An O atom (bonded to 3 In; 3.84 Å from the defect) at an O vacancy holding two H (charge 0; as two H on metals; the missing O was bonded to 1 In, 1 Ga and 2 Zn; nearest metals Ga at 1.9 Å, Zn at 2.2 Å, In at 2.4 Å, Zn at 2.5 Å and Ga at 3.5 Å) in amorphous InGaZnO4 (cooled at 3 K/ps) was studied in r2SCAN (remark: not checked against measurements; a learned potential made the glass; with the core hole its sign may differ), where its initial-state O 1s binding-energy shift (relative to its element's mean in the defect-free film) equals -0.56 eV and its initial-state O 1s binding-energy shift (relative to the same atom without the defect) equals 0.00 eV.
A C atom (in a molecule with no bond to the surface; bonded to O and Co; one of 2 alike) of intact adsorbed CoCp(CO)2 on OH-terminated α-cristobalite SiO2(101) bearing 4.9 single Si–OH groups per square nanometer (coverage 0.61 per nm²) was studied in HSE06 ΔSCF on r2SCAN+rVV10 geometries (remark: not checked against measurements), where its core-level C 1s binding-energy shift (relative to C bonded to O and Co in gaseous CoCp(CO)2) equals 0.37 eV.
Within r2SCAN+rVV10//rev-vdW-DF2, the dissociation of adsorbed CHNH into adsorbed CH and NH on the Si-terminated (112) surface of tetragonal WSi2 (remark: the same calculation in rev-vdW-DF2 missed its lab check; the surface itself rearranges) is found to have an activation barrier from the adsorbed reactant of 0.83 eV.
The reaction Li* + F* + SiH4(g) → LiH* + SiH3F(g) at a top Li atom (originally bonded to 5 F) on (100) facet of LiF (1.18 nm² cell) was studied in HSE06-D3(BJ)//r2SCAN+rVV10 (remark: not checked against measurements), where its reaction energy of the ligand's uptake equals 1.44 eV.
The reaction Al-O + NH3 → Al-NH2 + H-O of one molecule with one Al-O bond in Al2O3 in non-crystalline form (at one 1.88 Å bond picked for a low transition state, with the attacked Al bonded to 5 O, and the leaving O to 3 Al at angles of 94° and 131° to the bond) was studied in PBE0-D3(BJ) on r2SCAN+rVV10 geometries (remark: the same calculation in r2SCAN+rVV10 missed its lab check on reaction energies; a learned potential made the glass; other bonds change too; the search is unsure in glasses with a metal; the attacked bond doesn't fully break), where its reaction energy (from the free gas and the empty glass, negative if favourable) equals 0.03 eV.
Within r2SCAN, F solute atom at the [001] symmetric tilt Σ5 (210) grain boundary in face-centred cubic Cu (one solute atom per 0.86 nm²) (remark: this method missed its lab check) is found to have a segregation energy from a substitutional site in bulk Cu (negative if bound) (most stable site) of -1.12 eV.
a free-standing (100) film of 6 cation layers cut from monoclinic (P21/c) Hf0.5Zr0.5O2 (Hf and Zr in alternate planes, with 2 × (O added as a peroxide) on each face per 27 Å² cell) was studied in r2SCAN+rVV10 (remark: the same calculation in HSE06 missed its lab check; the k-mesh can miss a band edge), where its ionisation energy (from the bulk band edge, mean of both faces) equals 9.21 eV.
Within r2SCAN+rVV10, an F atom (bonded to W; accepting an H bond from O; one of 4 alike) of intact adsorbed WF6 on amorphous HfO2 with 6.7 OH groups/nm² (coverage 0.84 per nm²) (remark: one small patch, and a learned potential made the glass; partly dissociated, with a bond stretched by over 18%; a bond of the surface opens) is found to have a bond length F-W of 1.94 Å, a hydrogen-bond length from H to its acceptor (accepted from O) of 1.63 Å and a height above the adsorbate-free surface's top heavy atom of 0.4 Å.
Within r2SCAN+rVV10, the reaction Si-H + NH3 → Si-NH2 + H2 of one molecule with one Si-H bond in hydrogenated amorphous silicon nitride (SiN:H) with 20% H (modelled as Si44N62H26) (at one 1.48 Å bond picked as typical, with the attacked Si bonded to H at 1.48, N at 1.73, N at 1.74 and N at 1.81 Å, and the leaving H to 1 Si, at the transition state) (remark: the glass is a bond-switching model) is found to have an imaginary wavenumber with the rest of the glass held still of 245 cm-1, a distance from the attacked Si to the leaving H of 2.54 Å, a distance from the attacked Si to the molecule's N of 1.84 Å, a distance from the molecule's N to the transferred H of 1.14 Å and a distance from the leaving H to the transferred H of 1.22 Å.
Within PBE0-D3(BJ)//ωB97X-D3(BJ), dissociative ionization of gas-phase GeCl4 by electron impact to give GeCl3⁺ + Cl + 2e⁻ (remark: not checked against measurements) is found to have a thermochemical threshold energy at 0 K of 12.24 eV.
wurtzite Zn0.67Mg0.33O with 4.17% uncompensated vacancies on the oxygen sublattice (stress-free, one quasi-random Zn32Mg16O46 cell) was studied in r2SCAN+rVV10 (remark: not checked against measurements), where its electromechanical coupling kt² equals 12.8 %.
Within HSE06, the C-H pair (C(i)–H(i)) in elemental silicon (Si) (charge 0, spin 1/2, about C1 symmetry, nucleus: H with 1 C at 1.10 Å, part of the defect, 2.33 Å from the atom with the most spin) is found to have a principal ¹H hyperfine value (smallest in size) of 1.45 MHz, a principal ¹H hyperfine value (middle in size) of -2.29 MHz and a principal ¹H hyperfine value (largest in size) of -2.88 MHz.